Computed values

GGA-PBEsol gives LiH [Fm-3m] a density of 0.842 g/cc, an avg. NN distance rNN of 1.987 Å, an a-axis lattice constant of 3.973 Å and an average of the 6 shortest interatomic distances from the Li site of 1.987 Å. Measurements on LiH (Fm-3m) find a density of 0.77 g/cm³ (rock-salt) and a = 4.083 Å (rock-salt, 298 K, natural lithium, x-ray diffraction).
SCAN gives an isolated sheet of Ge₂PBr (+1.2% uniaxial strain along a shortest lattice vector) an electron affinity χ of 4.53 eV.
PET-OMat-S (machine-learned potential) gives Al₃Ru₂Ni₃ [Pmm2] a B0 of 184 GPa.
MACE-MPA-0 (machine-learned potential) predicts that V₂Nb₃TaN₆ [P3m1] (-0.75% biaxial strain in the (0001) plane) has a total energy per atom referenced to zero strain of 2.388 meV/atom and a mean in-plane stress σ∥ (positive = tensile) of -5.061 GPa.
GGA-PBE predicts that Ga₂Ni₁₅Tm₂ [R-3m] has a ΔHf of -0.27 eV atom⁻¹.
GGA-PBEsol gives Pt₂GeSi [Pmc2₁] (remark: doubtful: it includes the strain energy of another functional's geometry) a ΔHf of -0.60 eV atom⁻¹.
optB86b-vdW gives ZrHfCo₄Si₄ [C2/m] (remark: doubtful: it includes the strain energy of another functional's geometry) a ΔHf of -0.79 eV atom⁻¹.
SevenNet-l3i5 (machine-learned potential) gives TiPbO₂S [P4/mmm] an atomic volume of 15.6 Å³ per atom.
LDA gives CuNi₃Co₄ [Pmmm] (at 4 GPa) an a-axis lattice constant of 3.383 Å, a b-axis lattice constant of 3.492 Å, a lattice parameter c of 6.769 Å, a density of 9.870 g/cc, an avg. NN distance rNN of 2.385 Å and a minimum distance from Cu to its nearest neighbors of 2.413 Å.
r²SCAN predicts that Mn₂K₁₄O₉ [P-3] has a net magnetic moment μ of 0.40 Bohr magnetons per atom.
GGA-PBEsol predicts that a sheet of ZrMoS4 has a DOS within ~0.2 eV of EF of 0.579 states/eV per atom.
PET-MAD-S 1.6 (machine-learned potential) predicts that In2TeS [Fmmm] (+1.6% uniaxial strain along [001]) has an atomic volume of 30.2 Å³ per atom.